{"formula": "GaAl3P4", "sg": "P-43m", "case": "interstitial K, an ordered alloy", "xc": "DD-RSH-CAM", "distance from the K atom to its nearest neighbour, Al (charge +1) [Å]": 2.64}